First-principles data

At the r2SCAN+rVV10 level, a surface Ta atom (bonded to 6 N; 1.2 Å below the surface's top heavy atom; one of 12 alike) of θ-TaN(0001), with a full layer of NH in the places of the next N (remark: an idealized termination) shows a shortest Ta–N bond length of 2.09 Å and a longest Ta–N bond length of 2.24 Å.

At the r2SCAN+rVV10 level, a Ta atom (in C10H31N5Ta; bonded to 5 N, and to O of the surface) of reacted Ta(NMe2)5 (turned into C10H31N5Ta (with H from the slab, on O)) on amorphous SiO2 with 4.1 OH groups/nm² (coverage 0.69 per nm²) (remark: one small patch, and a learned potential made the glass; the surface is metastable, as it has a lower form; other products may be lower) shows a shortest Ta–N bond length of 2.00 Å, a longest Ta–N bond length of 2.47 Å, a distance from adsorbate Ta to the bonded surface O atom of 2.03 Å and a height along the surface normal, measured from the adsorbate-free slab's topmost heavy atom of 1.3 Å.

According to r2SCAN+rVV10, a Ta atom (bonded to 5 N) of gaseous pentakis(dimethylamido)tantalum (Ta(NMe2)5) (isolated molecule) has a shortest Ta–N bond length of 1.98 Å and a longest Ta–N bond length of 2.04 Å.

According to r2SCAN+rVV10, a Ta atom (in C10H31N5Ta; bonded to 5 N, and to O of the surface) of reacted Ta(NMe2)5 (turned into C10H31N5Ta (with H from the slab, on Hf and O)) on hydroxylated monoclinic HfO2(-111), with 2.3 terminal OH and 2.3 bridging OH per nm² (coverage 0.76 per nm²) (remark: other products may be lower) has a shortest Ta–N bond length of 2.01 Å, a longest Ta–N bond length of 2.51 Å, a distance from adsorbate Ta to the bonded surface O atom of 1.93 Å and a height along the surface normal, measured from the adsorbate-free slab's topmost heavy atom of 2.0 Å.